Calculated properties

a single W adatom at a close-packed step of Mo(110)
functional: transition-state theory on RPBE with r2SCAN+rVV10's prefactor
remark: the same calculation in r2SCAN+rVV10 missed its lab check on barriers
terrace diffusion hop rate per path at 25 °C: 2.0 s⁻¹
terrace diffusion hop rate per path at 100 °C: 480 s⁻¹
terrace diffusion hop rate per path at 250 °C: 250000 s⁻¹
terrace diffusion hop rate per path at 400 °C: 8.2e+06 s⁻¹

a single Mn adatom at a close-packed step of Cu(100)
functional: transition-state theory on PBEsol with r2SCAN+rVV10's prefactor
remark: the same calculation in r2SCAN+rVV10 missed its lab check on barriers
terrace diffusion hop rate per path at 25 °C: 7000 s⁻¹
terrace diffusion hop rate per path at 100 °C: 390000 s⁻¹
terrace diffusion hop rate per path at 250 °C: 3.8e+07 s⁻¹
terrace diffusion hop rate per path at 400 °C: 4.8e+08 s⁻¹

single Rh adatom at an A-type step on Rh(111) with 50% Al in the edge row, at every other site
functional: transition-state theory on RPBE with PBEsol's prefactor
remark: the same calculation in r2SCAN+rVV10 missed its lab check on barriers; the added element's arrangement is assumed
terrace diffusion hop rate per path at 25 °C: 6.4e+09 s⁻¹
terrace diffusion hop rate per path at 100 °C: 2e+10 s⁻¹
terrace diffusion hop rate per path at 250 °C: 7.6e+10 s⁻¹

single ruthenium adatom at the Cu-substituted A step (square microfacet) of Ru(0001), Cu in every third edge site
functional: transition-state theory on PBEsol
remark: the same calculation in r2SCAN+rVV10 missed its lab check on barriers; the added element's arrangement is assumed
terrace diffusion hop rate per path at 25 °C: 0.0076 s⁻¹
terrace diffusion hop rate per path at 100 °C: 6.7 s⁻¹
terrace diffusion hop rate per path at 250 °C: 15000 s⁻¹
terrace diffusion hop rate per path at 400 °C: 1.1e+06 s⁻¹